DFT results

Task: estimate the r2SCAN+rVV10 result for a Pca2_1 HfO2 (111) slab in vacuum (10 cation layers) (polarization along c, 1 OH⁻ adsorbed on the positive surface and 1 H⁺ on the negative surface per 45 Å² cell) (remark: not checked against measurements).
Answer: expansion (+) or contraction (−) of the 1–2 cation layer spacing relative to bulk (numbering starts at the face the polarization points toward) 0.4 %, expansion (+) or contraction (−) of the 2–3 cation layer spacing relative to bulk (numbering starts at the face the polarization points toward) -0.2 %, expansion (+) or contraction (−) of the 3–4 cation layer spacing relative to bulk (numbering starts at the face the polarization points toward) 0.0 %, expansion (+) or contraction (−) of the 4–5 cation layer spacing relative to bulk (numbering starts at the face the polarization points toward) 0.0 %, expansion (+) or contraction (−) of the 5–6 cation layer spacing relative to bulk (numbering starts at the face the polarization points toward) 0.0 % and expansion (+) or contraction (−) of the 6–7 cation layer spacing relative to bulk (numbering starts at the face the polarization points toward) 0.0 %

Q: What does r2SCAN+rVV10 give for a T-phase (P42/nmc) Hf0.5Zr0.5O2 (110) film with 7 layers of metal ions and vacuum on both sides (indices in the a, b, c = 3.6, 3.6, 5.2 Å setting, Hf/Zr alternating plane by plane, adsorbate-free) (remark: this method missed its lab check; the film left that phase as it relaxed, and what it became depends on the search)?
A: The cation layer 1–2 spacing change vs. bulk (layer 1 on the higher-E_vac side) is 5.4 % and the cation layer 3–4 spacing change vs. bulk (layer 1 on the higher-E_vac side) is 4.6 %.